DFT results

hydroxylated (101) face of α-cristobalite SiO2 with 4.9 OH nm⁻² present as single silanols, band of the bend of OH bonded to Si (mixed with the Si-O stretch of OH bonded to Si; motion of the slab's own bonds; the higher in wavenumber of 2 such; one mode per cell) at the reacting site before the step O-MoOCl3* + H → O-MoOCl2* + HCl (earlier: MoOCl4 binds at O-H and loses Cl as HCl), supercell cross-section 1.6 nm²; rev-vdW-DF2 (remark: not checked against measurements); I_IR per cell (E ⊥ surface): 31 km/mol
otherwise H-covered Si(110), band of the umbrella of SiH3 bonded to Ge (mixed with the umbrella of SiH3 bonded to Si; one mode per cell) at the reacting site after the step Si2H6(g) → SiH3* + SiH3* (at two bonded surface atoms (bare Si and bare Ge)), 1.3 nm² cell; DFT-PBEsol (remark: not checked against measurements; the product may have lower forms; rough, from few k-points); IR intensity per cell summed over both in-plane directions: 330 km/mol
InGaZnO4 (amorphous, surface OH: 6.9 nm⁻²), band of the symmetric C-H stretch of CH3 bonded to C (3 modes per cell) at the reacting site before the step O-SiH2(NHtBu)* + H2O → O-SiH2(OH)* + tBuNH2 (earlier: SiH2(NHtBu)2 binds at O-H and loses NHtBu as tBuNH2), supercell cross-section 1.2 nm²; DFT-PBEsol (remark: not checked against measurements; one small patch, and a learned potential made the glass); I_IR per cell (E ⊥ surface): 8.4 km/mol
(0001) face of beta-Si3N4 carrying 6.0 NH2 sites and 6.0 NH sites per nm², band of the wag of NH2 bonded to Hf and Si (the lower in wavenumber of 2 such; one mode per cell) at the reacting site before the step N-HfCl(NH2)2* + NH3 → N-Hf(NH2)3* + HCl (earlier: HfCl4 binds at N-H and loses Cl as HCl, then NH3 replaces the grafted group's Cl with NH2, releasing HCl (twice)), supercell cross-section 1.5 nm²; rev-vdW-DF2 (remark: not checked against measurements); I_IR per cell (E ⊥ surface): 64 km/mol